Calculated properties

At the a mean-field microkinetic model on rev-vdW-DF2 (worse than guessing on published processes) level, thermally activated atomic layer deposition of CoSi$_2$ on the Si termination of CoSi$_2$(111) by alternating exposure to Co[MeC(NiPr)2]2 and then SiH$_2$I$_2$ (doses: 10 Pa for 2 s then 100 Pa for 10 s, with 5 s purges, iPr-amd: N,N'-diisopropylacetamidinate) (remark: this model missed its lab check; growth from the precursor alone may be false; the precursor already loosens a ligand as it lands; the model has no sink for the precursor's carbon, so any that stays limits growth; saturation is unsure, as dense layers rebuild the surface; self-limited growth, off the film's composition, with solid C favoured; growth that counts as self-limited may still rise with the dose) shows a net Co growth per cycle (400 °C) of 15 atoms/nm² and a net Si growth per cycle (400 °C) of 2.3 atoms/nm².

At the a mean-field microkinetic model on r²SCAN+rVV10//rev-vdW-DF2 (worse than guessing on published processes) level, thermal ALD of CoSi on Co/Si-terminated CoSi(100) using Co(CH$_2$CHCH$_2$)(CO)$_3$ and then SiH$_4$ (doses: 10 Pa for 2 s then 100 Pa for 10 s, with 5 s purges) (remark: this model missed its lab check; growth from the precursor alone may be false; the model has no sink for the precursor's carbon, so any that stays limits growth; the slab's lower magnetic state isn't used; no growth of CoSi, with solid SiC favoured; that may be false, as this functional puts deposition too far uphill; not yet steady) shows a net Co growth per cycle (100 °C) of 0.062 atoms/nm² and a net Si growth per cycle (100 °C) of 0.12 atoms/nm².